DFT results

In0.25Al0.0625Ga0.6875As0.5P0.5/AlAs0.9375P0.0625 on GaAs(001); HSE06 + spin-orbit coupling; conduction band offset Ec(second layer) − Ec(first layer): -0.013 eV; valence band offset Ev(first layer) − Ev(second layer): 0.371 eV; calculated energy gap of the first layer: 1.629 eV; calculated energy gap of the second layer: 1.987 eV
Cu₂WS₄(001)/LaN(100) interface; r2SCAN+rVV10; work of separation W_sep: 0.63 J/m²; smallest cross-interface atomic separation: 3.25 angstrom; interface dipole potential: 1.24 eV
6H-SiC(000-1)/ScNiGa₂ interface; r2SCAN with HSE06 band edges (remark: this method failed its lab check); Ec − EF at the interface: 1.99 eV; EF − Ev at the interface: 0.92 eV
BaSiF₆(10-10)/polar orthorhombic ZrO₂(100) interface; r2SCAN+rVV10; work of separation W_sep: 0.60 J/m²; smallest cross-interface atomic separation: 2.38 angstrom; interface dipole potential: -0.47 eV
NbPd on amorphous ZrO2; r²SCAN (remark: a learned potential made the glass); Φm of the separated electrode: 4.105 eV; work of separation W_sep without relaxation: 2.480 J/m²
WSi₂(110)/K₂HgO₂(001) interface; r2SCAN+rVV10; smallest cross-interface atomic separation: 3.33 angstrom; interface dipole potential: 1.41 eV
GaN covered by Lu₀.₈Si₀.₂O₀.₉₇N₀.₄₂; r2SCAN with hybrid band edges (remark: a learned potential made the glass; this method failed a lab check: barrier for electrons); conduction band offset (insulator minus the semiconductor): 1.354 eV
interface of In₀.₆₂₅Ga₀.₃₇₅As with InAs₀.₄₃₇₅P₀.₅₆₂₅ on a (001) InP substrate; HSE06 + spin-orbit coupling; conduction band offset Ec(second layer) − Ec(first layer): 0.171 eV; valence band offset Ev(first layer) − Ev(second layer): 0.189 eV; calculated energy gap of the first layer: 0.536 eV; calculated energy gap of the second layer: 0.896 eV
Os(0001) on W2B(101) (CuAl2 structure); r2SCAN+rVV10; work of separation W_sep: 5.74 J/m²; Wad (capped at 2γ_metal): 5.74 J/m²; contact angle: 55 degrees; equilibrium interfacial distance d0: 1.97 angstrom
Na₂Te(111)/rhombohedral Ga₂O₃(0001) interface; r2SCAN+rVV10; work of separation W_sep: 1.57 J/m²; smallest cross-interface atomic separation: 2.32 angstrom; interface dipole potential: -2.64 eV
bilayer with SnS on top of In2Se3-tet; HSE06 with r2SCAN's spin-orbit shift; calculated energy gap of the bottom layer: 1.504 eV; calculated energy gap of the top layer: 2.126 eV
AgLaOS(001)/ZrOS(100) interface; r2SCAN+rVV10; work of separation W_sep: 2.02 J/m²; smallest cross-interface atomic separation: 2.42 angstrom; interface dipole potential: 0.75 eV
AlN(000-1)/ZrB₁₂ interface; r2SCAN with HSE06 band edges (remark: this method failed its lab check); Ec − EF at the interface: 1.56 eV; EF − Ev at the interface: 4.04 eV
TiO(20-1)/AcOBr(001) interface; r2SCAN+rVV10 (remark: this method failed a lab check: work of separation); work of separation W_sep: 0.45 J/m²
LuPd(110) contact to ZnGeP₂(110); r2SCAN+rVV10 with HSE06 band edges (remark: this method failed a lab check: a barrier's change between two metals on one substrate); Ec − EF at the interface: 0.96 eV; EF − Ev at the interface: 0.91 eV
rhombohedral Ga₂O₃(01-12)/BaWO₄(101) interface; r2SCAN+rVV10 with HSE06 band edges; valence band offset Ev(film) − Ev(substrate): 0.97 eV; conduction band offset Ec(film) − Ec(substrate): -0.61 eV
Nb(110) on HfO2(100) (polar orthorhombic hafnia structure); r2SCAN+rVV10; equilibrium interfacial distance d0: 1.43 angstrom
Cmce CoGe2(201) on P43212 SiO2(100); r2SCAN+rVV10; smallest cross-interface atomic separation: 1.81 angstrom
ZnAl₂S₄(110)/Cu₂O(110) interface; r2SCAN+rVV10 with HSE06 band edges; valence band offset Ev(film) − Ev(substrate): -1.34 eV; conduction band offset Ec(film) − Ec(substrate): 0.12 eV
Ni₃C(10-14)/TiW(100) [bcc (100)] interface; r2SCAN+rVV10; work of separation W_sep: 5.22 J/m²; smallest cross-interface atomic separation: 2.24 angstrom; contact potential difference Φ(film) − Φ(substrate): 0.54 eV
Si(111)/Hf₂Si interface, with Au segregation; r2SCAN with HSE06 band edges (remark: this method failed its lab check); Ec − EF at the interface: 0.58 eV; EF − Ev at the interface: 0.54 eV
SiGe(110)/ZrGe₂ interface; r²SCAN; interface energy per unit area: 1.17 J/m²
Ga₂AsP(001)/TiSi interface; r2SCAN with HSE06 band edges (remark: this method failed a lab check: a barrier's change between two contacts on one III–V crystal; this method failed a lab check: a barrier's change between two nitrides or other such compounds on Si or Ge); Ec − EF at the interface: 0.94 eV; EF − Ev at the interface: 0.87 eV
Pnma CoB(210) on Pnma MoO3(100); r2SCAN+rVV10 with HSE06 band edges (remark: this method failed a lab check: a barrier's change between two metals on one substrate); Ec − EF at the interface: 0.26 eV; EF − Ev at the interface: 2.94 eV